{"compound": "HfPt3Se5Te3", "space_group": "P3m1", "system": "Sb substituting for Se (site 4 of 5), 1 in 15", "method": "DFT (r2SCAN)", "D(E) averaged from about 0.4 eV below to about 0.4 eV above EF [states/eV per atom]": 0.266}
{"compound": "La3Y3P2S4", "space_group": "No. 8", "method": "N12", "remark": "doubtful: it includes the strain energy of another functional's geometry", "enthalpy of mixing ΔH_mix from the C2/m end members Y3PS2 and La3PS2 [meV/atom]": 18.14}
{"compound": "monoclinic LaTaO4", "system": "Cd replacing Ta, site fraction 1/4", "method": "DFT (LDA)", "remark": "doubtful: it includes the strain energy of another functional's geometry", "energy of substitution [eV]": 12.45}
{"compound": "LaFeSnN", "space_group": "No. 129", "method": "DFT (PBEsol)", "lattice parameter along the a axis [Å]": 3.802, "cell length c [Å]": 9.868, "mass per unit volume [g cm⁻³]": 7.623, "average nearest-neighbor distance [Å]": 2.308, "avg. distance from Fe to its 8 NNs [Å]": 2.617}